antiperovskite Li3OBr [Pm-3m], neutral Li interstitial, 40-atom cell, from the pure elements | PBEsol | formation energy 3.16 eV
ferroelectric LiNbO3 [R3c] | PBEsol (remark: doubtful) | calculated bandgap 3.47 eV; vs experiment: band gap = 4.0 eV (approximate)
Ta2NbC3 [C2/m], (100) surface, 20.0 Å film | PBE (remark: doubtful: it includes the strain energy of another functional's geometry) | surface energy σ 1.58 J m-2
NaLaOSe [R3m] | PBE | m_e* 0.44 m₀
(10-10) hexagonal ordered Ge0.75Si0.25 surface [P63mc], 10.4-Å-thick slab passivated with hydrogen | r2SCAN | VBM depth below vacuum 4.60 eV
(110) tetragonal NiRu surface [P4/mmm], 5.4 Å thick | vdW-DF-cx | WF 4.99 eV
(0001) hexagonal AlN3Sr3 surface [P63/m], 13.3 Å thick | PBE | calculated bandgap 0.65 eV
rhombohedral PbSeSnTe [R3m], chlorine at the selenium position (ClSe), dopant: Cl, 25% | rev-vdW-DF2 | calculated energy of the lowest unoccupied state relative to the highest occupied state 0.000 eV
tetragonal ordered AlP0.2As0.8 [I-4], neutral aluminum vacancy (VAl) (next to 4 As), relative to the pure elements, supercell of 30 atoms | PBE (remark: doubtful: it includes the strain energy of another functional's geometry) | formation energy 4.04 eV
TcO2 [P21/c], (010) surface, 7.1 Å film | PBEsol | electronic density of states near the Fermi level (within about 0.2 eV) 0.591 states/eV per atom
(010) orthorhombic nickel germanide surface [Pnma], 8.7 Å thick | PBEsol | WF 4.71 eV
(100) tetragonal InN4Sc2Y surface [I-4m2], 11.6 Å thick | HSE06 | VBM depth below vacuum 4.25 eV
wurtzite cadmium(II) oxide [P63mc], neutral native cadmium interstitial (Cd_i), supercell size: 36 atoms, chemical potential limit: Cd-rich | PBEsol | formation energy 1.25 eV
Fe2Ni3 [Immm], (001) surface, 6.3 Å film | PBE | net magnetic moment μ 1.57 μB/atom
(11-20) trigonal CGeSiSn surface [P3m1], 3.7 Å thick | PBE | electron affinity χ 3.99 eV
cubic Ca4I4Si [P-43m] | LDA | cell volume per atom 39.7 Å³ per atom